crystal, symmetry, theory, remark, formation energy per atom [eV/atom]
YAu2Mg2, I4/mmm, DFT (LDA), -, -0.68
AgGaV, "P4/nmm, No. 129", hybrid DFT (HSE06), -, -0.16
CGe₃, "C2/m, No. 12", optB86b-vdW, doubtful: it includes the strain energy of another functional's geometry, 0.43
Cd₅SSeTe₃, "R3m, No. 160", rev-vdW-DF2, doubtful: it includes the strain energy of another functional's geometry, -0.45
BiIn₆Pt₃, "Cm, No. 8", DFT (r2SCAN), -, -0.37
Al3Ga2NPAs3, Cm, DFT (PBEsol), -, -0.38
Sn4GeTe5, I4, WC, doubtful: it includes the strain energy of another functional's geometry, -0.27
RbKCa2P2, P4mm, hybrid DFT (HSE06), doubtful: it includes the strain energy of another functional's geometry, -0.85
CoGe₂PtSi₂, "R-3m, No. 166", DFT (r2SCAN), -, -0.27
Ir₂Mn₃RhSn₃Ti₃, "Imm2, No. 44", r²SCAN+rVV10, -, -0.44
GaOPS₃, "P1, No. 1", DFT (r2SCAN), -, -0.93
Au₉Nb₂Ti, "P-3m1, No. 164", MACE-MPA-0 (machine-learned potential), -, 0.09
Cu₃Ru, "P-6m2, No. 187", DFT (PBEsol), -, 0.18
SrMg2In, F-43m, PET-OMAD-S (machine-learned potential), -, -0.21
AgAu₂In, "I4/mmm, No. 139", hybrid DFT (HSE06), doubtful: it includes the strain energy of another functional's geometry, -0.14
In4Ga2P3As3, P3m1, vdW-DF3-opt2, -, -0.21